Simulation summary

## hexagonal Pt1 Ru5(10-10) surface (P-62m), terminated by 2 Ru over 2 Ru
r²SCAN results
E_vac − E_F: 4.5 eV

## K8Na3Tl13 (R-3m), (0001) surface, ending in half a plane of Na over 3 Tl
r²SCAN results
E_vac − E_F: 2.5 eV

## rhombohedral Ag3 Bi1 Ca4(0001) surface (R-3m), terminated by Ca over Bi
r²SCAN results
E_vac − E_F: 2.1 eV

## trigonal C3 Hf2 Nb1(0001) surface (P-3m1), terminated by a half-occupied layer of Nb over C
r²SCAN results
E_vac − E_F: 3.0 eV

## monoclinic Co1 Mg13(001) surface (C2/m), terminated by a half-occupied layer of Mg over Mg and 2 Mg
r²SCAN results
E_vac − E_F: 3.5 eV

## hexagonal Al3 Ba3 In2(0001) surface (P63/mmc), terminated by a half-occupied layer of Ba over In
r²SCAN results
E_vac − E_F: 2.4 eV

## orthorhombic Fe3 Pd2 Pt1(001) surface (Cmmm), terminated by Pd2Pt over 3 Fe
r²SCAN results
E_vac − E_F: 4.8 eV

## cubic Y6 Zn23(100) surface (Fm-3m), terminated by 4 Zn over Y
r²SCAN results
E_vac − E_F: 4.0 eV

## monoclinic Ba6 Ir1 O2(310) surface (C2/c), terminated by a half-occupied layer of Ba over Ba, Ba, Ir, Ir and Ba
r²SCAN+rVV10 results
E_vac − E_F: 2.5 eV

## monoclinic Cu2 Se1 Sn1 Te3 Zn1(110) surface (Cm), terminated by Cu over Te
r²SCAN+rVV10 results
E_vac − E_F: 5.1 eV

## monoclinic As1 Ge1 Te3(001) surface (P21/m), terminated by 2 Te over 2 Ge
r²SCAN+rVV10 results
E_vac − E_F: 5.1 eV

## hexagonal Co3 Ga1 Ge2(10-11) surface (P6/mmm), terminated by a half-occupied layer of CoGa over Ge
r²SCAN results
E_vac − E_F: 4.6 eV

## C15 YRh2(111) surface, terminated by Y over 3 Rh
r²SCAN results
E_vac − E_F: 2.3 eV

## hexagonal Se1 Sn3 Zr5(11-22) surface (P63/mcm), terminated by Sn over 2 Zr
r²SCAN results
E_vac − E_F: 4.0 eV

## cubic In1 Ni4 Zr1(111) surface (F-43m), terminated by a half-occupied layer of In over Ni
r²SCAN results
E_vac − E_F: 4.3 eV

## CaAgBi (P63mc), (10-12) surface, ending in Bi over Ag and 2 Ca
r²SCAN+rVV10 results
E_vac − E_F: 4.2 eV